Compound, Symmetry, Case, experiment, Method, Remark, Result
Zn7S5SeTe, R3m, -, -, Stillinger-Weber (force field), -, shear modulus (Hill average) 34.40 GPa; Young's modulus (Hill average) 92.57 GPa; elastic constant C11 165.4 GPa; elastic constant C12 84.33 GPa; elastic constant C13 68.48 GPa; elastic constant C33 133.8 GPa
tetragonal MgTl2HfTe4, #125, -, -, DFT (PBEsol), -, formation energy -0.52 eV/atom
monoclinic ordered Cd0.25Zn0.75S0.75Se0.25, #8, -, -, evGW0@r2SCAN, -, calculated band gap 2.98 eV
tetragonal Rb2MoOCl5, #107, -1% biaxial strain in the (110) plane, -, mBJ, -, largest spin moment on one atom 0.943 μB
hexagonal YAgSn, #186, +1.2% biaxial strain in the (0001) plane, -, DFT (PBEsol), -, "density of states within about 0.2 eV of the Fermi level 0.180 states/eV per atom; energy relative to the unstrained cell 3.937 meV/atom; mean in-plane stress, positive in tension 2.257 GPa"
8H-SiC, P63mc, +1.8% shear strain between [11-20] and [1-100], unstrained SiC (phase not stated): refractive index 2.65 (powder), G0W0+BSE, -, reflectance at 589 nm 21.08 %; refractive index at 589 nm 2.698
monoclinic Cu2SiSe3, #14, -, -, DFT (PBEsol), -, volume 20.1 Å³/atom
AlAgF6, R-3, -, -, WC, doubtful: it includes the strain energy of another functional's geometry, formation energy -2.12 eV/atom